First-principles data

compound	symmetry	system	functional	remark	effective defect formation energy in the stoichiometric compound at low temperature [eV]
Al3Zr	Pm-3m, #221	Al-on-Zr antisite defect	PBEsol + dilute-defect thermodynamics	not checked against measurements	1.45
Mo3Si	Pm-3n, #223	Mo-on-Si antisite defect	PBEsol + dilute-defect thermodynamics	not checked against measurements	1.86